When Zr₆GeSb (No. 200) is calculated with LDA, the formation energy is -0.46 eV per atom.

We ran GGA-PBEsol on Pt₃Sn (No. 225) (remark: doubtful: the cell is unstable against strain in DFT) and found that its elastic constant C11 is 198.0 GPa, its elastic constant C12 is 234.8 GPa and its elastic constant C44 is 77.93 GPa.

We ran HSE on ZrAuCuIn (F-43m) (on the lattice of ZrRhCuIn) and found that its calculated band gap is 0.00 eV.

We ran rVV10 on C₃H₉ClSi (No. 11) (shear strain of +5.4% between the [001] and [010] directions) (remark: doubtful) and found that its hole mass (harmonic mean over directions) is 2.009 m_e.

When Cs₃TeO₄F (No. 140) is calculated with HSE, the calculated smallest direct gap is 5.065 eV.

When V3W5 (Im-3m) (+2.4% uniaxial strain along [111]) is calculated with GGA-PBEsol, the density of states within about 0.2 eV of the Fermi level is 0.550 states/eV per atom and the uniaxial stress, positive in tension is 5.728 GPa.

We ran r2SCAN+rVV10 on Sn₂NiF₆ (No. 147) (in the ferromagnetic phase) and found that its hole mass (harmonic mean over directions) is 2.972 m_e and its largest spin moment on one atom is 1.748 μB.

When Mn₅Co₆Si (No. 71) is calculated with r²SCAN, the density of states within about 0.4 eV of the Fermi level is 0.543 states/eV per atom, the spin polarisation near the Fermi level is 78.68 % and the largest spin moment on one atom is 3.098 μB.

We ran GAM on Ir₈Ga (No. 139) and found that its formation energy is -0.06 eV per atom.

When Fe₂PtMn₂Ni₂ (No. 12) is calculated with GGA-PBEsol, the magnetic moment is 1.86 μB per atom.

We ran HSE on La₃Zn₄Si₂ (No. 189) (remark: without LO-TO splitting) and found that its highest zone-center phonon is 284 cm⁻¹.

We ran OFR2 on In5AlN4Sb2 (P3m1) (remark: doubtful: it includes the strain energy of another functional's geometry) and found that its formation energy is -0.16 eV per atom.

We ran LDA on Fe₂Si (No. 164) (biaxially strained by -1% in the (0001) plane) and found that its density of states within about 0.2 eV of the Fermi level is 0.651 states/eV per atom, its spin polarisation near the Fermi level is 37.89 %, its largest spin moment on one atom is 2.353 μB, its magnetocrystalline anisotropy (positive for an easy axis) is -0.040 meV/atom, its magnetocrystalline anisotropy per volume (positive for an easy axis) is -0.638 MJ/m³ and its orbital moment of the most magnetic element is 0.013 μB.

When BeCdHgSe3 (P3m1) (+1% biaxial strain in the (0001) plane) is calculated with GGA-PBEsol (remark: doubtful: the gap is so narrow that the bands may be inverted), the hole mass (harmonic mean over directions) is 0.106 m_e.

When U2RhCd8 (P4/mmm) is calculated with PBEsol+SOC, the density of states within about 0.4 eV of the Fermi level is 1.070 states/eV per atom.

When Y₂Ni₄InSi₃ (No. 115) is calculated with r²SCAN, the formation energy is -0.72 eV per atom.